SrPd2In (space group P63/mmc), (11-20) surface, 9.2 Å film
functional: r2SCAN+SOC
remark: doubtful: it includes the strain energy of another functional's geometry
surface energy: 0.9 J/m^2

Mo₃W₂Ta₄ (space group P3̄m1, trigonal), (101̄0)-oriented surface, 15.6 Å thick layer
functional: HSE06
remark: doubtful: it includes the strain energy of another functional's geometry
surface energy: 3.5 J/m^2

Sn₂Ag₃Au₄ (space group C2/m, monoclinic), (100)-oriented surface, 4.4 Å thick layer
functional: LDA
remark: doubtful: it includes the strain energy of another functional's geometry
surface energy: 1.2 J/m^2

NaCsPH (space group P3m1, trigonal), (112̄0)-oriented surface, 20.3 Å thick layer
functional: HISS
remark: doubtful: it includes the strain energy of another functional's geometry
surface energy: 0.3 J/m^2

CsBH₄ (space group F4̄3m, cubic), (110)-oriented surface, 12.8 Å thick layer
functional: r2SCAN
surface energy: 0.2 J/m^2

Sn2HgBi2 (space group P-1), (100) surface, 8.8 Å film
functional: r2SCAN
remark: doubtful: it includes the strain energy of another functional's geometry
surface energy: 0.3 J/m^2

Au6In2Sn (space group C2/m), (100) surface, 8.7 Å film
functional: HISS
remark: doubtful: it includes the strain energy of another functional's geometry
surface energy: 0.8 J/m^2

Ba₄AsBr₅ (space group Immm, orthorhombic), (100)-oriented surface, 7.3 Å thick layer
functional: vdW-DF3-opt1
remark: doubtful: it includes the strain energy of another functional's geometry
surface energy: 0.6 J/m^2

ScSH (space group P6̄m2, hexagonal), (112̄0)-oriented surface, 3.5 Å thick layer
functional: r2SCAN+D3(BJ)-ATM
surface energy: 1.0 J/m^2

Al₃GaLa (space group I4mm, tetragonal), (100)-oriented surface, 10.6 Å thick layer
functional: r2SCAN+rVV10+SOC
remark: doubtful: it includes the strain energy of another functional's geometry
surface energy: 1.1 J/m^2

CoPd2Ni (space group R3m), (11-20) surface, 6.6 Å film
functional: r2SCAN
surface energy: 1.8 J/m^2

IrB (space group P6̄m2, hexagonal), (112̄0)-oriented surface, 4.5 Å thick layer
functional: r2SCAN+SOC
surface energy: 2.4 J/m^2

TaPt (space group P4/mmm), (110) surface, 9.9 Å film
functional: r2SCAN+SOC
surface energy: 2.7 J/m^2

GaAgBaGe₂ (space group I4̄m2, tetragonal), (100)-oriented surface, 4.6 Å thick layer
functional: LDA
surface energy: 0.9 J/m^2

Cr₄W₃V (space group P4/mmm, tetragonal), (110)-oriented surface, 4.2 Å thick layer
functional: SevenNet-l3i5 (machine-learned potential)
surface energy: 3.0 J/m^2

MgRh4Se8 (space group F-43m), (001) surface, 5.2 Å film
functional: r2SCAN
surface energy: 0.5 J/m^2

ZrHfCS (space group R3m, rhombohedral), (112̄0)-oriented surface, 10.1 Å thick layer
functional: mBEEF
remark: doubtful: it includes the strain energy of another functional's geometry
surface energy: 2.2 J/m^2

ordered LaIn₀.₅Ga₀.₅ (space group P4/mmm, tetragonal), (110)-oriented surface, 10.7 Å thick layer
functional: optB88-vdW
remark: doubtful: it includes the strain energy of another functional's geometry
surface energy: 0.9 J/m^2

Ga₃RhCa (space group I4mm, tetragonal), (100)-oriented surface, 10.5 Å thick layer
functional: optB88-vdW
remark: doubtful: it includes the strain energy of another functional's geometry
surface energy: 1.0 J/m^2

Mg3RhGa2 (space group Immm), (001) surface, 7.7 Å film
functional: PBEsol
surface energy: 0.8 J/m^2

FeIr2Pd (space group R-3m), (11-20) surface, 4.0 Å film
functional: r2SCAN
remark: doubtful: it includes the strain energy of another functional's geometry
surface energy: 2.5 J/m^2

Ga₃PtSc₂YGe₂ (space group Amm2, orthorhombic), (010)-oriented surface, 11.9 Å thick layer
functional: PBEsol
surface energy: 1.0 J/m^2

Zn₂Pd₅Si (space group Pbam, orthorhombic), (100)-oriented surface, 5.4 Å thick layer
functional: HSE06
remark: doubtful: it includes the strain energy of another functional's geometry
surface energy: 1.4 J/m^2

Ti2As (space group I4/mmm), (001) surface, 7.0 Å film
functional: optB88-vdW
remark: doubtful: it includes the strain energy of another functional's geometry
surface energy: 1.7 J/m^2